Simulation summary

compound & space group & system & method & remark & ionization energy [eV] \\
\hline
wurtzite SiGe & P63mc & (10-10) surface, 6.8 Å film, hydrogen-capped & PBE0@PBE & - & 5.27 \\
ordered Mg$_{0.5}$Zn$_{0.5}$O & - & (110) thin film, film thickness ~8 Å, {100}-oriented with respect to the parent cubic axes & LDA & - & 4.78 \\
monoclinic Ge$_4$S$_2$SeTe & No. 8 & nanosheet, 1 ML & SCAN & doubtful & 4.74 \\
orthorhombic Al$_3$GaInAs$_5$ & No. 44 & (100) surface, slab thickness = 8.1 Å & GGA-PBEsol & - & 5.06 \\
orthorhombic ordered GaP$_{0.8}$As$_{0.2}$ & No. 44 & (100) surface, slab thickness = 3.9 Å & LDA & - & 5.66 \\
NaCl-type calcium monoselenide & - & (110) surface, slab thickness = 4.2 Å & LDA & - & 5.14 \\
lonsdaleite germanium & - & (11-20) surface, 10.0 Å film with H-terminated surfaces & r²SCAN & - & 4.57 \\
BiSbSe$_2$Te & - & nanosheet & LDA & - & 5.75 \\